Formula & Symmetry & System & Theory & Remark & Result \\
\hline
LaAuS2 & Pc & As substituting for S (AsS) (next to 2 Au), 1 in 16 & optB88-vdW & doubtful & calculated widest band gap in the vicinity of the Fermi level 0.938 eV \\
Pt9In2Bi & P4/mmm & neutral Bi-on-In antisite (BiIn), 24-atom cell & mBEEF & - & DOS within ~0.4 eV of E_F 0.481 states/eV per atom \\
B2 HfRu & Pm-3m & (110) surface, 4.5 Å film & DFT-PBEsol & doubtful & electron work function 4.24 eV \\
LaPd4Sn2 & I4/mcm & - & DFT (r2SCAN) & - & DOS within ~0.4 eV of E_F 0.465 states/eV per atom \\
ZnSiO3 & Ibam & Co substituting for Zn (CoZn), 1 in 8 & DFT (r2SCAN) & - & calculated widest band gap in the vicinity of the Fermi level 2.388 eV; calculated HOMO-LUMO energy gap ΔE_HL 2.388 eV \\
AuO & C2/c & - & hybrid DFT (HSE06) & doubtful: it includes the strain energy of another functional's geometry & formation energy 0.07 eV/atom \\
Zr2Ti3Ir & R-3m & Hf substituting for Zr (HfZr), 1 in 8 & r2SCAN+D3(BJ) & - & energy of substitution 0.07 eV \\
SrCa2Pt9 & R-3m & Zr substituting for Sr (ZrSr), 1 in 4 & MACE-MPA-0 (machine-learned potential) & - & energy of substitution 0.57 eV \\
(010) SrSnS2 surface & P21/m & 6.2 Å film & hybrid DFT (HSE06) & - & calculated minimum direct energy gap 1.248 eV \\
Ba2CaS3 & Immm & - & SCAN & doubtful & average electron effective mass 0.44 mₑ \\
Ta6Ga5 & P63/mmc & Cd substituting for Ga (CdGa) (next to 8 Ta), 1 in 20 & DFT (r2SCAN) & - & cell parameter a 8.907 Å; cell parameter along the c axis 5.466 Å; average distance from the dopant site to its 8 nearest neighbors 2.847 Å; ΔV_atom/V_atom 0.720 % \\
LaRhGe2 & Cmcm & - & DFT (r2SCAN) & - & cell volume per atom 20.7 Å^3/atom \\